Computed values

crystal  case  method  remark  share of surface-reflected electrons that conserve k∥  fraction of electrons reflected into a different band
bcc W(100) with 8.1 O atoms per nm², deposited at random and annealed  mean of 2 samples, 161 Å² surface cell  DFT (r2SCAN)  not checked against measurements; the bare face reconstructs in this cell  0.43  0.40
SiOCH-capped fcc Rh(100) with a thin, melt-quenched cap  47×10¹⁴ atoms/cm² in the layer, 2-sample average, 116 Å² lateral cell  DFT (r2SCAN)  not checked against measurements; a learned potential made the layer  0.41  0.43
CsCl-type RuAl(110) under a thin melt-quenched Ru layer  layer of 32 atoms per nm², mean of 2 samples, 101 Å² surface cell  DFT (r2SCAN)  not checked against measurements; a learned potential made the layer; so thin a layer can crystallize, which makes the result depend on the cell  0.67  0.41
Pmmn Cu3Al(100) with one adsorbed F atom per cell  92 Å² surface cell, with the a axis shorter than b  DFT (r2SCAN)  not checked against measurements  0.83  0.22
Cl/Al(111) (fcc) with one Cl adatom per cell  surface cell area 111 Å²  DFT (r2SCAN)  not checked against measurements  0.93  0.04
CsCl-type RhAl(110) with 4.0 Cl atoms per nm², deposited at random and annealed  mean of 2 samples, 100 Å² surface cell  DFT (r2SCAN)  not checked against measurements; a wider cell would probably scatter more  0.77  0.17
fcc Cu(100) under a thin melt-quenched TiN layer  layer of 45 atoms per nm², mean of 2 samples, 102 Å² surface cell  DFT (r2SCAN)  not checked against measurements; a learned potential made the layer; so thin a layer can crystallize, which makes the result depend on the cell  0.19  0.00
D022 Al3Hf(112) roughened by a half-monolayer strip of its own atoms between two straight steps  steps about 11.1 Å apart, 116 Å² surface cell  DFT (r2SCAN)  not checked against measurements  0.32  0.31
one fluorine atom per cell adsorbed on Si-terminated fluorite CoSi₂(100)  surface cell area 113 Å²  DFT (r2SCAN)  not checked against measurements; the bare face reconstructs in this cell  0.45  0.47
aluminum-terminated CsCl-type NiAl(100) with an atomically flat, uncontaminated surface  surface cell area 131 Å²  DFT (r2SCAN)  not checked against measurements  1  0.00
Pd/Si-terminated Fe2P-type Pd2Si(0001) under a thin melt-quenched TiN layer  layer of 44 atoms per nm², mean of 2 samples, cut with its top layer 1.75 Å above the next (Pd/Si) layer, termination variant 1, 145 Å² surface cell  DFT (r2SCAN)  not checked against measurements; a learned potential made the layer; so thin a layer can crystallize, which makes the result depend on the cell  0.40  0.50
hcp Ru(11-20) roughened by 0.5 monolayer of its own atoms on random lattice sites  average of 2 samples, 80 Å² surface supercell  DFT (r2SCAN)  not checked against measurements  0.46  0.55